At the r2SCAN+rVV10 with HSE06 band edges level, 1L-SnS2 in contact with Cr(100) (remark: the sheet didn't stay whole; this method failed a lab check: a barrier's change between two contacts, against spectra) shows an electron Schottky barrier of 0.697 eV and a hole Schottky barrier of 1.766 eV.
At the r2SCAN+rVV10 with HSE06 band edges level, a MgCu2(110)/Sb2Se3(100) stack (remark: this method failed a lab check: a barrier's change between two metals on one substrate) shows an electron Schottky barrier of 0.49 eV and a hole Schottky barrier of 0.85 eV.
At the r2SCAN with HSE06 band edges level, V on N-terminated diamond(001) (remark: this method failed its lab check) shows an electron Schottky barrier of 3.37 eV and a hole Schottky barrier of 1.93 eV.
At the r2SCAN with HSE06 band edges level, the WN–β-Ga2O3(010) interface (remark: this method failed its lab check) shows an electron Schottky barrier of 0.54 eV and a hole Schottky barrier of 3.65 eV.
According to r2SCAN+rVV10 with HSE06 band edges, Cu(111) on top of scheelite-type SrMoO4(112) has an electron Schottky barrier of 1.12 eV.
At the r2SCAN+rVV10 with HSE06 band edges level, a ZrRu(100)/TiS3(001) stack (remark: this method failed a lab check: a barrier's change between two metals on one substrate) shows an electron Schottky barrier of -0.02 eV and a hole Schottky barrier of 1.11 eV.
At the r2SCAN with HSE06 band edges level, Hf5Sn3 on ZnO(000-1) (remark: this method failed its lab check) shows an electron Schottky barrier of 0.06 eV and a hole Schottky barrier of 2.44 eV.
At the r2SCAN with HSE06 band edges level, the BeAu–ZnO(0001) interface (remark: this method failed its lab check) shows an electron Schottky barrier of 0.52 eV and a hole Schottky barrier of 1.98 eV.
At the r2SCAN with HSE06 band edges level, Ba on CdTe(001) (remark: this method failed a lab check: a barrier's change between two contacts on one III–V crystal; this method failed a lab check: a barrier's change between two nitrides or other such compounds on Si or Ge) shows an electron Schottky barrier of -0.60 eV and a hole Schottky barrier of 1.84 eV.
According to r2SCAN with HSE06 band edges, the ZrGa–AlGaN2(000-1) interface (remark: this method failed its lab check) has an electron Schottky barrier of 2.05 eV and a hole Schottky barrier of 2.14 eV.
At the r2SCAN+rVV10 with HSE06 band edges level, Bi(0001) on top of rock salt-type BaO(001) shows an electron Schottky barrier of 1.99 eV.
At the r2SCAN with HSE06 band edges level, VN on GaN(0001) (remark: this method failed its lab check) shows an electron Schottky barrier of 1.04 eV and a hole Schottky barrier of 2.12 eV.